compound & symmetry & system & functional & remark & result \\
\hline
alpha-Al$_{2}$O$_{3}$ & R$\bar{3}$c, #167 & carbon–vacancy defect pair (C$_{O}$–V$_{O}$), overall spin moment 1 μB when the defect charge is -1, 0 μB when it is -2, metastable arrangement when it is -1 & DD-r2SCAN & such barriers missed their lab check, and real ones can be far lower & classical electron-capture energy barrier from the crossing of the configuration-coordinate curves, initial charge -1 1.19 eV; Marcus-theory energy barrier to electron capture, initial charge -1 1.22 eV \\
cubic AlGa$_{7}$As$_{8}$ & F$\bar{4}$3m, #216 & substitutional copper on the aluminum site, ordered phase of the alloy & r2SCAN with HSE06 band edges & a further charge may be stable; this method missed its lab check & maximum stable charge state 0.00 e; q$_{min}$ (lowest stable charge state) -2 e \\